At the TASK on r²SCAN geometries level, F-43m BP with [O_P] = 1.3×10²¹ cm⁻³ (3.12% of P sites) (regular array of uncharged dopant atoms, r2SCAN-optimized cell of the undoped host, site point group 3m, spin-orbit effects omitted) (remark: not checked against measurements) shows a shift on doping of the lowest level into which the valence band edge splits (majority spin) of -0.302 eV, a spectral weight of the lowest level into which the valence band edge splits (majority spin) of 17 %, a shift on doping of the second-lowest level into which the valence band edge splits (majority spin) of -0.150 eV, a spectral weight of the second-lowest level into which the valence band edge splits (majority spin) of 62 %, a shift on doping of the third-lowest level into which the valence band edge splits (majority spin) of 0.370 eV and a spectral weight of the third-lowest level into which the valence band edge splits (majority spin) of 14 %.
At the rev-vdW-DF2 level, SiH3 on Ru(0001) with 11.8 preadsorbed F atoms per nm² (lateral cell area: 1.02 nm²) (remark: an adsorbed state may be short-lived) shows a shortest bond from adsorbate Si to surface Ru of 2.40 Å, a shortest bond from adsorbate H to surface Ru of 1.77 Å and a longest Si-H bond length within the adsorbate of 1.65 Å.
According to r²SCAN+rVV10, the etch step *GaF + *NH + HF(g) + HF(g) → *GaF-F + *NH-H + HF(g) (HF splitting its H-F bond over GaF and NH, with a second HF as the proton's relay) on GaN(10-10) with each surface Ga terminated by one F and each surface N by one H (0.99 nm² slab model) (remark: not checked against measurements; a higher saddle may lie on the way; a lower path may exist; the saddle covers only a later part of the step; the saddle covers only part of the step) has a reverse barrier (from the adsorbed products) of 0.26 eV.
At the HISS level, an O vacancy near the interface in Al2O3/SiO2/Si(001) (depth 0.9 Å in a-SiO2 from interface 4, the lower face of Si(001), with 2 Si nearest neighbours) (remark: one site in one model; a metastable level in HSE06; includes a wider rearrangement of the stack; not converged with the cell's size; the same calculation in HSE06 missed its lab check) shows a transition level above valence band of Si (+2/+1) of 0.40 eV.